Calculated properties

crystal	space group	theory	result
Zn2HgO3	Fdd2	HSE06	calculated E_gap 0.89 eV
AcCmZr2O7	Imma	r2SCAN	atomic volume 14.5 Å^3/atom
BiZnP14	Pnma	r2SCAN	Vzz(Zn) -2.98 ×10²¹ V/m²; ηQ(Zn) 0.89; unsigned quadrupole coupling constant (QCC) of Zn 8.79 MHz; highest NQR transition frequency for Zn 2.37 MHz; Vzz(Bi) 63.1 ×10²¹ V/m²; ηQ(Bi) 0.20
Zn10Ag2Ca	Fmmm	r2SCAN	ε′(633 nm) -21; imaginary part of the dielectric function at 633 nm 17